DFT results

According to r²SCAN on HSE06 geometries, As_Si-F_i in Si (charge +1, spin 1/2, about Cs symmetry, nucleus: Si with 4 Si at 2.35 to 2.36 Å, 4.4 Å from the atom with the most spin) (remark: this charge is never the stable one; probably depends on the cell's size; the isotropic part lacks core polarization) has an isotropic hyperfine interaction with the ²⁹Si nucleus of -24.0 MHz and an axial component b of the ²⁹Si hyperfine tensor (A∥ = a + 2b) of -0.22 MHz.
According to HSE06, O_N-P_Si in β-Si3N4 (P63/m, hexagonal) (charge +1, spin 1/2, on the N site with 3 Si at a mean 1.73 Å, about Cs symmetry, nucleus: Si with 4 N at 1.70 to 1.78 Å, 2.89 Å from the atom with the most spin, mean of 2 alike) (remark: this charge is never the stable one; the isotropic part lacks core polarization) has an isotropic hyperfine interaction with the ²⁹Si nucleus of 3.40 MHz and an axial component b of the ²⁹Si hyperfine tensor (A∥ = a + 2b) of -0.47 MHz.
At the HSE06 level, Si on C's site next to a vacancy of C in 4H-SiC (P63mc) (4H polytype, charge +1, spin 1/2, on the quasi-cubic site of C and the quasi-cubic site of C, about C1 symmetry, nucleus: Si with 2 C at 1.89 Å and 2 Si at 2.20 to 2.56 Å, 3.2 Å from the atom with the most spin) (remark: the isotropic part lacks core polarization) shows an isotropic hyperfine interaction with the ²⁹Si nucleus of -189 MHz and an axial component b of the ²⁹Si hyperfine tensor (A∥ = a + 2b) of -10.6 MHz.
According to HSE06, N_O-V_O in sinoite (Si2N2O) (charge 0, spin 1/2, about Cs symmetry, nucleus: Si with 1 O at 1.63 Å and 3 N at 1.72 Å, 4.16 Å from the atom with the most spin, mean of 2 alike) (remark: the isotropic part lacks core polarization) has an isotropic hyperfine interaction with the ²⁹Si nucleus of -6.30 MHz and an axial component b of the ²⁹Si hyperfine tensor (A∥ = a + 2b) of -0.82 MHz.